[PET-MAD-S 1.6 (machine-learned potential)] WReS6 (P4/mmm) (remark: without LO-TO splitting): highest-frequency Γ mode without LO–TO splitting = 485 cm⁻¹
[MACE-MPA-0 (machine-learned potential)] Pd2GeSi (P4/mmm) (remark: doubtful: it relaxed to a cell whose proportions differ from the given one's by over 8%): formation energy from the elements = -0.31 eV per atom
[HSE06@PBE] trigonal AlY₅N₆ (P31m, trigonal): theoretical energy band gap = 2.72 eV
[DFT-PBE] rhombohedral Zn₅MgO₆ (R3, rhombohedral): theoretical energy band gap = 1.12 eV
[PET-OMat-S (machine-learned potential)] hexagonal Y₂Ca₂CAs₂ (P6̄m2, hexagonal), shear strain of +1.5% between the [0001] and [11̄00] directions: ΔE vs. the undeformed cell = 0.467 meV per atom, τ_shear = 0.389 GPa
[MACE-MPA-0 (machine-learned potential)] hexagonal GaScO₃ (P6₃/mmc, hexagonal): ΔE relative to C2/m = -60.51 meV per atom
[PBE+D3(BJ)] monoclinic H₂CdGeO₄ (Pm, monoclinic), (001) in-plane biaxial strain of -2%: directional harmonic mean hole mass ⟨1/mh*⟩⁻¹ = 1.484 m_e
[DFT-PBE] rhombohedral ordered In₀.₂Al₀.₈P (R3m, rhombohedral): average volume per atom = 21.9 Å³/atom